Calculated properties

## layer of surface-bound CHC on (010)-oriented NiSi with nickel–silicon termination (unit cell with b < a < c), slab area 1.16 × 10⁻¹⁴ cm² per cell
r2SCAN+rVV10//rev-vdW-DF2 results
remark: not checked against measurements
ΔEf per adsorbate at 0.9 nm^-2 vs. CH4(g) and H2(g), mean: 3.03 eV

## layer of N,N'-dimethylacetamidinate adsorbed on Ru(10-15), 1.69 nm² cell, Me-amd: N,N'-dimethylacetamidinate
r2SCAN+rVV10//rev-vdW-DF2 results
remark: not checked against measurements
coverage-dependent average formation energy per adsorbate, θ = 0.6 nm⁻², relative to CH4, NH3 and H2 in the gas phase: 2.23 eV
coverage-dependent average formation energy per adsorbate, θ = 1.2 nm⁻², relative to CH4, NH3 and H2 in the gas phase: 2.47 eV
coverage-dependent average formation energy per adsorbate, θ = 1.8 nm⁻², relative to CH4, NH3 and H2 in the gas phase: 2.58 eV
coverage-dependent average formation energy per adsorbate, θ = 2.4 nm⁻², relative to CH4, NH3 and H2 in the gas phase: 2.70 eV
coverage-dependent average formation energy per adsorbate, θ = 3.0 nm⁻², relative to CH4, NH3 and H2 in the gas phase: 2.84 eV
coverage-dependent average formation energy per adsorbate, θ = 3.5 nm⁻², relative to CH4, NH3 and H2 in the gas phase: 3.04 eV

## adlayer of NH2 on the Si termination of TaSi2(10-12), slab area 1.53 × 10⁻¹⁴ cm² per cell
r2SCAN+rVV10//rev-vdW-DF2 results
remark: not checked against measurements; the surface itself rearranges
ΔEf per adsorbate at 5.9 nm^-2 vs. NH3(g) and H2(g), mean: -0.98 eV
ΔEf per adsorbate at 7.9 nm^-2 vs. NH3(g) and H2(g), mean: -0.92 eV
ΔEf per adsorbate at 9.8 nm^-2 vs. NH3(g) and H2(g), mean: -0.72 eV
ΔEf per adsorbate at 11.8 nm^-2 vs. NH3(g) and H2(g), mean: -0.60 eV
ΔEf per adsorbate at 15.7 nm^-2 vs. NH3(g) and H2(g), mean: -0.35 eV

## an adlayer of SiH3 on Si-terminated Mo5Si3(110), 1.01 nm² cell
rev-vdW-DF2 results
remark: not checked against measurements; at best metastable in rev-vdW-DF2; a forced packing, past saturation
ΔEf per adsorbate at 9.9 nm^-2 vs. SiH4(g) and H2(g), mean: -0.03 eV

## an adlayer of atomic Si on Si-terminated tetragonal WSi2(112), 1.24 nm² cell
optB88-vdW//rev-vdW-DF2 results
remark: not checked against measurements; the surface itself rearranges
ΔEf per adsorbate at 7.2 nm^-2 vs. SiH4(g) and H2(g), mean: 0.02 eV
ΔEf per adsorbate at 14.5 nm^-2 vs. SiH4(g) and H2(g), mean: 0.06 eV
ΔEf per adsorbate at 16.9 nm^-2 vs. SiH4(g) and H2(g), mean: 0.13 eV

## surface-bound CH on the Al-terminated (001) plane of theta-phase CuAl2, slab area 1.46 × 10⁻¹⁴ cm² per cell
optB88-vdW//rev-vdW-DF2 results
remark: not checked against measurements
ΔEf per adsorbate at 0.7 nm^-2 vs. CH4(g) and H2(g), mean: 0.63 eV

## N-covered Al3Ta(110) surface with Al termination (atomic N adlayer), slab area 1.4 × 10⁻¹⁴ cm² per cell
rev-vdW-DF2 results
remark: not checked against measurements; the surface itself rearranges; at best metastable in rev-vdW-DF2; lies above a mixture of thinner and denser layers in rev-vdW-DF2; may be far too high, as forms that rebuild the surface were set aside
average formation energy per adsorbate with respect to N2 gas, 8.6 adsorbates/nm²: -0.88 eV
average formation energy per adsorbate with respect to N2 gas, 10.8 adsorbates/nm²: -0.85 eV

## NH2/Mo(321), slab area 1.11 × 10⁻¹⁴ cm² per cell
RPBE//rev-vdW-DF2 results
ΔEf per adsorbate at 12.6 nm^-2 vs. NH3(g) and H2(g), mean: -0.30 eV
ΔEf per adsorbate at 16.2 nm^-2 vs. NH3(g) and H2(g), mean: 0.09 eV

## adlayer of TiCp on Al-terminated Al3Ti(110), slab area 1.4 × 10⁻¹⁴ cm² per cell
RPBE//rev-vdW-DF2 results
remark: not checked against measurements; the program warned about an electronic state
average formation energy per adsorbate at a coverage of 1.4 nm⁻², relative to bulk Ti and gas-phase CH4 and H2: 5.18 eV
average formation energy per adsorbate at a coverage of 4.3 nm⁻², relative to bulk Ti and gas-phase CH4 and H2: 5.96 eV

## an adlayer of NH on Co(0001), 0.85 nm² cell
rev-vdW-DF2 results
remark: not checked against measurements; lies above a mixture of thinner and denser layers in rev-vdW-DF2
ΔEf per adsorbate at 10.6 nm^-2 vs. NH3(g) and H2(g), mean: -0.08 eV

## atomic O adlayer on Ni(111), slab area 0.85 × 10⁻¹⁴ cm² per cell
optB88-vdW//rev-vdW-DF2 results
remark: not checked against measurements
average formation energy per adsorbate with respect to O2 gas, 15.3 adsorbates/nm²: -1.49 eV
average formation energy per adsorbate with respect to O2 gas, 16.5 adsorbates/nm²: -1.31 eV

## adlayer of NH on the Si termination of NbSi2(10-12), slab area 1.53 × 10⁻¹⁴ cm² per cell
rev-vdW-DF2 results
remark: not checked against measurements; the surface itself rearranges
ΔEf per adsorbate at 16.3 nm^-2 vs. NH3(g) and H2(g), mean: -0.38 eV
ΔEf per adsorbate at 17.6 nm^-2 vs. NH3(g) and H2(g), mean: -0.26 eV